| Formula | Space group | System | Theory | Remark | Result |
|---|---|---|---|---|---|
| an adlayer of C6H6 on Ru(0001) | - | 1.02 nm² cell | RPBE//rev-vdW-DF2 | not checked against measurements; a forced packing, past saturation | integral adsorption energy per adsorbate at 3.9 nm⁻² (negative if bound) 1.98 eV |
| c-indium sesquioxide | - | magnesium incorporated on the indium sublattice adjacent to an indium monovacancy, charge -1, spin 1/2, on the In site with 6 O at a mean 2.18 Å and the In site with 6 O at a mean 2.19 Å, about C1 symmetry, nucleus: O with 1 O at 1.31 Å and 1 In at 2.47 Å, with the most spin | DD-PBE0 on HSE06 geometries | the sign means little, as η is near 1 | ¹⁷O C$_Q$ 14.8 MHz |
| Ti(N(CH3)2)2Cl adsorbed on N/Ti-terminated TiN(100) | - | - | optB88-vdW//rev-vdW-DF2 | the same calculation in rev-vdW-DF2 missed its lab check | energy of formation from Ti(s), CH$_4$(g), NH$_3$(g), HCl(g) and H$_2$(g) -1.13 eV |
| BN (boron nitride) | F$\bar{4}$3m, #216 | fluorine incorporated on the nitrogen sublattice | HSE06 | - | emission bandwidth at 300 K for hole capture by a center of charge +1 0.52 eV |
| 180° DW on (10$\bar{1}$0) in wurtzite-type Zn$_{0.917}$Be$_{0.083}$O | - | IDB* boundary (zigzag), random-alloy model with 216 sites, one configuration only | r²SCAN+rVV10 | not checked against measurements | σ$_{DW}$ 190 mJ/m²; mean barrier for uniform one-step translation of the domain wall without kinks or nuclei 253 mJ/m² |
| t-ZrO$_2$ (space group P42/nmc) co-doped with 6.25% Y and 6.25% Sc on cation sites plus 3.12% compensating V_O per O site | - | stress-free, Zr$_{28}$Y$_2$Sc$_2$O$_{62}$ SQS supercell, one configuration | r²SCAN+rVV10 | this method missed its lab check | tr(ε^S)/3 (static, relative) 33.9; minimum principal value of the static relative permittivity tensor at fixed strain 25.5; middle eigenvalue of the static dielectric tensor at fixed strain 33.1; highest principal static relative permittivity at constant strain 43.2 |
| a-InGaZnO$_4$ (low density, 5.24 g/cc) | - | Zn atom (bonded to 3 O; to 4 O without the defect; 2.25 Å from the defect) at an O vacancy (charge +2; the missing O was bonded to 1 In, 1 Ga and 1 Zn; nearest metals Zn at 2.2 Å, Ga at 3.0 Å, Zn at 3.4 Å, In at 3.4 Å and Zn at 3.4 Å) | r²SCAN | such values missed their lab check; a learned potential made the glass; the structure isn't a minimum in HSE06; includes a lasting rearrangement of the glass | ⁶⁷Zn NMR quadrupolar coupling parameter C_Q 54.6 MHz; EFG asymmetry parameter η 0.44 |
| Cu_2 cluster on Si(111):H with each top-layer Si atom bonded to one H | - | - | r²SCAN+rVV10 | this method missed its lab check; reactions weren't searched for, so a lower one may exist | energy of the configuration with broken surface bonds relative to the lowest-energy intact one -0.70 eV |
| wurtzite AlN with Ca on 25% of the cation sites and Ge on 25% of the cation sites | - | stress-free, one quasi-random Al24Ca12Ge12N48 cell, single domain | r²SCAN+rVV10 | not checked against measurements | piezoelectric coefficient e$_{33}$ 1.36 C/m2; piezoelectric coefficient e$_{31}$ -0.53 C/m2; piezoelectric coefficient e$_{15}$ -0.30 C/m2; e31,f -1.09 C/m2 |
| decomposition of surface-bound CHCHCO to surface-bound CCHCO and hydrogen adatom on Rh(111) | - | - | harmonic transition-state theory on RPBE//rev-vdW-DF2 | - | log10 of the forward rate constant in s⁻¹ at 200 °C 8.1; log10 of the forward rate constant in s⁻¹ at 300 °C 9.0; log10 of the forward rate constant in s⁻¹ at 400 °C 9.6; log10 k$_b$ (s⁻¹ per site, unit coverages) at 300 °C 8.4 |
| a 3-atom Ta cluster on hydroxylated α-Al2O3(0001), with 15.3 bridging OH per nm² | - | unreacted with the surface | rev-vdW-DF2 | the same calculation in r2SCAN+rVV10 missed its lab check; rests on an intact structure that is metastable against reacting with the surface | energy of the heaped or upright form less the flat-lying form -0.42 eV |
| gas-phase reaction NI3 → NI2 + I | - | - | r²SCAN-D4//PBE0-D3(BJ) | not checked against measurements | bond dissociation enthalpy (BDE) at 298 K 73.6 kJ/mol |
| amorphous In-Ga-Zn-O (In:Ga:Zn = 1:3:6) | - | O atom (bonded to 1 In, 1 Ga and 2 Zn; 3.47 Å from the defect) at an O vacancy (charge 0; the missing O was bonded to 2 In, 1 Ga and 1 Zn; nearest metals Zn at 1.8 Å, In at 1.8 Å, Ga at 2.3 Å, In at 2.6 Å and Zn at 3.3 Å) | HSE06 on r²SCAN geometries | such values missed their lab check; a learned potential made the glass; it may ionize in a larger cell | oxygen-17 quadrupolar coupling C_Q -2.49 MHz |
| Ir(111), with a quarter layer of O in fcc hollows (2×2) | - | surface Ir atom (bonded to 9 Ir, and to C of the adsorbate; 1.2 Å below the adsorbate-free surface's top heavy atom) beside intact adsorbed hexafluoroacetylacetone (enol), coverage 0.98 per nm² | RPBE ΔSCF on r²SCAN+rVV10 geometries | its lab check passed, but had no case like this; a bond of the surface opens | Ir 4f7/2 core-level binding energy relative to E$_F$ (calibrated against one experimental peak) 60.68 eV; Ir 4f7/2 chemical shift referenced to the substrate's own Ir 4f7/2 line -0.12 eV |
| regular Si-Si bond with added H near the interface of Si4O5N2 on Si(001) | - | Si side of interface 1, d = 1.0 Å | r²SCAN | one site in one model; one charge is only metastable; the defect moves or rebonds away from this site; the same calculation in HSE06 missed its lab check | E$_t$ − E$_v$ (0/-1), Si 1.00 eV |
| product complex for the gas-phase ligand-exchange reaction MoO$_2$Br$_2$ + Al(CH$_3$)$_3$ → MoO$_2$(CH$_3$)Br + Al(CH$_3$)$_2$Br | - | spin singlet | PW6B95-D3(BJ)//ωB97X-D3(BJ) | not checked against measurements | H(298 K) − ΣH(free reactants, 298 K) -143.2 kJ/mol |
| NH$_3$ adsorbed on α-cristobalite SiO$_2$(101) with 4.9 Si-H per nm² | - | molecularly adsorbed at 0.61 per nm² | r²SCAN+rVV10 | - | minimum non-bonding separation of adsorbate N from surface Si 3.17 Å; maximum change in N–H bond length upon adsorption 0.001 Å |
| an isolated pair of neutral Ca and Zr atoms | - | lowest electronic state found, relative to the separate atoms | scalar-relativistic Hartree-Fock | not checked against measurements | pair potential V(r) at r = 2 Å 4.466 eV; pair potential V(r) at r = 2.2 Å 2.525 eV; pair potential V(r) at r = 2.4 Å 1.356 eV; pair potential V(r) at r = 2.6 Å 0.652 eV |
| gas-phase reaction Ca(thd)2 → Ca(thd) + thd | - | thd: 2,2,6,6-tetramethyl-3,5-heptanedionato | PBE0-D3(BJ) | not checked against measurements | bond dissociation enthalpy (BDE) at 298 K 509.9 kJ/mol; reaction entropy at 298 K and 1 bar 225 J/(mol K) |
| InP (indium(III) phosphide) | F$\bar{4}$3m, #216 | O substituting for P at the (110) antiphase boundary, after shear displacement parallel to the boundary plane, starting from the ideal structure, defect charge q = +1 | r²SCAN | - | oxygen Bader net charge at the nearest site to the fault plane -1.44 e; nearest-neighbor distance of O on the site nearest the fault plane 1.666 Å; oxygen Bader net charge away from the fault (bulk-like site) -1.26 e; nearest-neighbor distance of O far from the fault 2.328 Å |
| clean Cu(111) | - | C atom (bonded to H and 2 C; one of 2 alike) of intact adsorbed thiophene, surface concentration Γ = 1.14 nm⁻² | RPBE ΔSCF on r²SCAN+rVV10 geometries | its lab check passed, but had no case like this | C 1s core-level binding energy relative to E$_F$ (calibrated against one experimental peak) 284.61 eV |
| Zr at the Σ11 (332)[1-10] symmetric tilt grain boundary in bcc Mo | - | one solute atom per 0.93 nm² | r²SCAN | only its sign was checked against measurements | solute-induced change in the work of separation per solute atom in the Rice-Wang model, lowest-energy site on either fracture surface (negative = embrittling) -0.42 eV; change in work of separation per unit area (solute at its most stable site on either fracture surface) -0.07 J/m2 |
| wurtzite GaN | P63mc | Tc on Ga's site, in its lowest form at each charge | HSE06 | not checked against measurements | change in defect formation energy at -1.5% volumetric strain under hydrostatic deformation, charge state 0 71 meV; change in defect formation energy at +1.5% volumetric strain under hydrostatic deformation, charge state 0 -68 meV; strain-induced shift in formation energy under -2% in-plane biaxial strain on (001), charge state q = 0 193 meV; strain-induced shift in formation energy under +2% in-plane biaxial strain on (001), charge state q = 0 -190 meV; ΔE$_{form}$ (-1% strain, uniaxial stress ∥ [100], q = 0, most stable orientation) 32 meV; ΔE$_{form}$ (+1% strain, uniaxial stress ∥ [100], q = 0, most stable orientation) -34 meV |
| fourth transition state in the aqueous cleavage of the Ge-O bond of GeCl3-OGeH3 (a cluster model of GeO2) by HF with H3O⁺ | - | 3 further explicit waters, etchant at 1 mol/L, its parts already together, associative path; at this point: Ge-O breaks and H transfer | B3LYP-D4/C-PCM | - | Ge–O(leaving group) distance 2.904 Å; unsigned wavenumber of the imaginary mode 298 1/cm |
| isolated He⁰–Cl⁰ atom pair | - | lowest state found, referenced to the free atoms | scalar-relativistic r²SCAN | not checked against measurements | pair potential V(r) at r = 2 Å 0.340 eV; pair potential V(r) at r = 2.2 Å 0.154 eV; pair potential V(r) at r = 2.4 Å 0.067 eV; pair potential V(r) at r = 2.6 Å 0.028 eV |
| interstitial H in a stack of amorphous HfO2 between Ru(0001) electrodes | - | 3.2 Å inside the electrode from interface 1, 10.5×10¹³ per cm² | HSE06 | one site in one model; run without spin | net Bader charge of the H atom -0.20 e |
| amorphous In-Ga-Zn-O (In:Ga:Zn = 1:3:2) | - | Ga atom (bonded to 4 O at 1.82 to 1.92 Å), quenched, defect-free, sample ID 7 | r²SCAN | such values missed their lab check; a learned potential made the glass | quadrupole interaction constant C_Q of the ⁷¹Ga nucleus 20.4 MHz; EFG asymmetry parameter η 0.12 |
| trigonal tellurium | P3$_1$21, #152 | nitrogen interstitial, using elemental reference phases for the atomic chemical potentials | HSE06 | an unsure finite-size correction; a lower state may be missing; not checked against measurements | formation energy ΔE$_f$ with the Fermi level at the center of the bandgap 3.27 eV; equilibrium charge state for a mid-gap Fermi level -1 e; formation energy E$_f$ of the defect with charge 0 for a Fermi level at the top of the valence band 3.36 eV; formation energy E$_f$ of the defect with charge -1 for a Fermi level at the top of the valence band 3.63 eV |
| a-Ta$_2$O$_5$ with 4.7 OH/nm² | - | reaction O-H* + Ti(OiPr)4 → O-Ti(OiPr)3* + iPrOH (first ligand exchange), 1.27 nm² slab cell | ωB97M-V//r²SCAN+rVV10 | r2SCAN+rVV10 missed its lab check on barriers; one patch of a glass that a learned potential made | transition-state energy relative to the adsorbed state 0.82 eV; transition-state energy relative to the separated reactants -1.58 eV; barrier for the back reaction of the adsorbed products 0.55 eV; E$_a$,overall incl. desorption (largest energy increase from any state to a later one) 1.25 eV |
| SiHCl3 adsorbed on hydroxylated monoclinic ZrO2(-111), with 4.5 bridging OH per nm² | - | coverage 0.75 per nm², intact | r²SCAN+rVV10 | at best metastable, as a reacted form is lower in r2SCAN+rVV10; a bond of the surface opens | closest bonding distance of adsorbate Cl to surface Zr 2.65 Å; closest bonding distance of adsorbate Si to surface O 1.77 Å; maximum change in Si–Cl bond length upon adsorption 0.344 Å; maximum change in Si–H bond length upon adsorption 0.042 Å |
| RhCp(CO)2 adsorbed on Si-terminated MnP-type RhSi(011) (axes b < a < c) | - | - | r²SCAN+rVV10//rev-vdW-DF2 | the same calculation in rev-vdW-DF2 missed its lab check; some starts fell apart, so it may be short-lived | energy of adsorption (negative = exothermic) -2.22 eV; formation energy ΔE$_f$ with respect to solid rhodium and gaseous CH$_4$, H$_2$O and H$_2$ 9.23 eV |
| 4H-carborundum | - | tantalum incorporated on the silicon sublattice, k configuration on the Si sublattice, M(q = 0) = 1 μ_B, M(q = -1) = 2 μ_B | DD-r²SCAN | such barriers missed their lab check, and real ones can be far lower | height of the crossing point above the initial-state minimum in the configuration coordinate diagram, electron capture at q = 0 0.01 eV; Marcus-theory energy barrier to electron capture, initial charge 0 0.01 eV |